DFT results

| formula | space group | theory | remark | result |
|---|---|---|---|---|
| TlPdCl3 | Pm-3m | r2SCAN+rVV10 | - | crystallographic density Dx 5.94 g/cm^3; energy above the lowest-energy combination of other phases 0 meV/atom; cohesive energy per atom 3.08 eV per atom; DOS(EF) 0.22 per eV per atom |
| Sm4N2S3 | C2/m | DFT (PBE) | 4f levels left out | calculated band-gap energy 1.3 eV |